## diamond cubic Si, Se$_\text{Si}$–F$_\text{i}$ pair, charge 0, spin 1/2, about Cs symmetry, nucleus: Si with 4 Si at 2.36 Å, 4.46 Å from the atom with the most spin, mean of 6 alike
HSE06 hybrid DFT results
remark: probably depends on the cell's size; sensitive to the k-mesh; the isotropic part lacks core polarization
smallest-magnitude principal value of the ²⁹Si hyperfine tensor: -19.1 MHz
intermediate-magnitude principal value of the ²⁹Si hyperfine tensor: -19.3 MHz
²⁹Si HF tensor principal value A$_{ii}$ (largest in magnitude): -19.6 MHz

## α-quartz SiO2 in P3221, Zr on Si's site next to interstitial F, charge 0, spin 1/2, about C1 symmetry, nucleus: Si with 4 O at 1.61 to 1.63 Å, 3.53 Å from the atom with the most spin
HSE06 hybrid DFT results
remark: the isotropic part lacks core polarization
smallest-magnitude principal value of the ²⁹Si hyperfine tensor: 0.22 MHz
intermediate-magnitude principal value of the ²⁹Si hyperfine tensor: 0.36 MHz
²⁹Si HF tensor principal value A$_{ii}$ (largest in magnitude): -0.79 MHz

## 4H-SiC in No. 186, B$_\text{Si}$–C$_\text{Si}$ pair, 4H polytype, charge 0, spin 1/2, on the quasi-cubic site of Si and the quasi-cubic site of Si, about C1 symmetry, nucleus: Si with 4 C at 1.87 to 1.90 Å, 1.9 Å from the atom with the most spin
HSE06 hybrid DFT results
remark: the isotropic part lacks core polarization
smallest-magnitude principal value of the ²⁹Si hyperfine tensor: 32.4 MHz
intermediate-magnitude principal value of the ²⁹Si hyperfine tensor: 32.6 MHz
²⁹Si HF tensor principal value A$_{ii}$ (largest in magnitude): 34.7 MHz

## Si$_2$N$_2$O in No. 36, Al$_\text{Si}$–O$_\text{N}$ pair, charge +1, spin 1/2, about C1 symmetry, nucleus: Si with 1 O at 1.61 Å and 3 N at 1.70 to 1.78 Å, 1.78 Å from the atom with the most spin
HSE06 hybrid DFT results
remark: the isotropic part lacks core polarization
smallest-magnitude principal value of the ²⁹Si hyperfine tensor: 24.0 MHz
intermediate-magnitude principal value of the ²⁹Si hyperfine tensor: 24.1 MHz
²⁹Si HF tensor principal value A$_{ii}$ (largest in magnitude): 24.9 MHz

## zinc-blende SiGe in No. 216, V$_\text{Ge}$–V$_\text{Si}$ pair, an ordered alloy, charge +1, spin 1/2, about Cs symmetry, nucleus: Si with 4 Ge at 2.40 Å, 11.8 Å from the atom with the most spin
HSE06 hybrid DFT results
remark: rough, as it's sensitive to the k-mesh; the isotropic part lacks core polarization
smallest-magnitude principal value of the ²⁹Si hyperfine tensor: -8.72 MHz
intermediate-magnitude principal value of the ²⁹Si hyperfine tensor: -9.36 MHz
²⁹Si HF tensor principal value A$_{ii}$ (largest in magnitude): -11.4 MHz

## alpha-Al$_2$O$_3$, Ca$_\text{Al}$–Si$_\text{Al}$ pair, charge +2, spin 1, about C1 symmetry, nucleus: Si with 6 O at 1.80 to 1.84 Å, part of the defect, 5.28 Å from the atom with the most spin
HSE06 hybrid DFT results
remark: the isotropic part lacks core polarization
smallest-magnitude principal value of the ²⁹Si hyperfine tensor: 0.05 MHz
intermediate-magnitude principal value of the ²⁹Si hyperfine tensor: 0.24 MHz
²⁹Si HF tensor principal value A$_{ii}$ (largest in magnitude): 0.37 MHz